Computed values

ordered ZnSe₀.₅Te₀.₅ (P3m1), biaxially strained by +2% in the (101̄0) plane, cell otherwise fixed
functional: DFT-PBE
E_strained − E_unstrained: 6.718 meV/atom
mean in-plane stress σ∥ (positive = tensile): 2.105 GPa

ordered W₀.₅Mo₀.₅S₁.₅Se₀.₅ (P3m1), -0.75% equibiaxial strain in (0001)
functional: GFN1-xTB (tight binding)
remark: doubtful: it relaxed to a cell whose proportions differ from the given one's by over 8%
E_strained − E_unstrained: 1.292 meV/atom
mean in-plane stress σ∥ (positive = tensile): -1.552 GPa

Pb2SnS2Se (Imm2), -1.5% biaxial strain in the (001) plane
functional: MACE-MPA-0 (machine-learned potential)
E_strained − E_unstrained: 3.137 meV/atom
mean in-plane stress σ∥ (positive = tensile): -1.223 GPa

As2Se3, sheet, -1.2% uniaxial strain along a shortest lattice vector
functional: DFT-PBEsol
E_strained − E_unstrained: 1.104 meV/atom
uniaxial stress as force per unit width (positive for tension): -0.797 N/m

As1 Ca2 Cl1 (P3m1), biaxially strained by +3% in the (0001) plane, cell otherwise fixed
functional: PET-MAD-S 1.6 (machine-learned potential)
E_strained − E_unstrained: 13.34 meV/atom
mean in-plane stress σ∥ (positive = tensile): 2.234 GPa

Ba2 La1 O6 Sb1 (R3̄), +2% equibiaxial strain in (0001)
functional: DFT-r2SCAN
E_strained − E_unstrained: 8.451 meV/atom
mean in-plane stress σ∥ (positive = tensile): 4.171 GPa

R-niobia, uniaxial strain ∥ [100]: +1%
functional: PET-OMat-S (machine-learned potential)
E_strained − E_unstrained: 0.730 meV/atom
uniaxial stress (+ tensile, − compressive): 1.593 GPa

Al1 In1 Se3 (C2/m), uniaxial strain ∥ [100]: +4.5%
functional: SevenNet-0 (machine-learned potential)
E_strained − E_unstrained: 3.850 meV/atom
uniaxial stress (+ tensile, − compressive): 1.111 GPa

thortveitite-type Mg2As2O7 (C2/m), +2% biaxial strain in the (001) plane, other dimensions held
functional: DFT-PBEsol
E_strained − E_unstrained: 6.248 meV/atom
mean in-plane stress σ∥ (positive = tensile): 3.954 GPa

YSc7N8 (P2/m), -3% biaxial strain in the (001) plane
functional: PET-OMat-S (machine-learned potential)
E_strained − E_unstrained: 31.32 meV/atom
mean in-plane stress σ∥ (positive = tensile): -14.65 GPa

Hf1 Se1 Te1, 2D slab, under an in-plane biaxial strain of +3%
functional: RPBE
E_strained − E_unstrained: 14.20 meV/atom
average in-plane stress σ2D (+ tensile, − compressive): 1.722 N/m

Ge2 Si1 (P3m1), +1.5% equibiaxial strain in (0001)
functional: Tersoff (force field)
E_strained − E_unstrained: 5.801 meV/atom
mean in-plane stress σ∥ (positive = tensile): 2.786 GPa

HfMoSi2C4 (P3m1), -1% biaxial strain in the (0001) plane
functional: PET-OMat-S (machine-learned potential)
E_strained − E_unstrained: 2.892 meV/atom
mean in-plane stress σ∥ (positive = tensile): -3.762 GPa

ordered ZnS₀.₅Se₀.₅ (P4̄m2), biaxially strained by +3% in the (001) plane, cell otherwise fixed
functional: PET-OMat-S (machine-learned potential)
E_strained − E_unstrained: 15.80 meV/atom
mean in-plane stress σ∥ (positive = tensile): 3.592 GPa

Ga1 In1 O3 (Cm), under uniaxial strain of +3% in the [001] direction, other dimensions fixed
functional: MACE-MPA-0 (machine-learned potential)
E_strained − E_unstrained: 7.970 meV/atom
uniaxial stress (+ tensile, − compressive): 6.505 GPa

ScInAl2N4 (I-4), -1% biaxial strain in the (001) plane
functional: DFT (LDA)
E_strained − E_unstrained: 1.443 meV/atom
mean in-plane stress σ∥ (positive = tensile): -1.926 GPa